| crystal | system | theory | remark | ΔEf (charge +1) [eV] |
|---|---|---|---|---|
| F on O's site in amorphous InGaZnO4 (cooled at 270 K/ps) | at an O site originally bonded to Ga at 1.89 Å, Zn at 2.04 Å, Zn at 2.04 Å, Zn at 2.10 Å, Fermi level at the conduction band minimum, against ½F2 and ½O2 | HSE06 hybrid DFT | a learned potential made the glass; not checked against measurements; one site in one model; may include the glass's own relaxation | -1.15 |